First-principles data

Calculations on an O atom (bonded to 2 In and 2 Zn; 3.53 Å from the defect) at an O vacancy (charge 0; the missing O was bonded to 2 In, 1 Ga and 1 Zn; nearest metals Ga at 1.6 Å, Zn at 1.7 Å, In at 2.5 Å, In at 3.2 Å and Ga at 3.8 Å) in a-InGaZnO4 (low density, 5.24 g/cc) with r2SCAN (remark: not checked against measurements; a learned potential made the glass; with the core hole its sign may differ) yield an O 1s binding energy shift without final-state effects, relative to the O average in the defect-free film of -0.11 eV and an initial-state O 1s core-level binding energy shift relative to the same atom in the defect-free structure of 0.00 eV.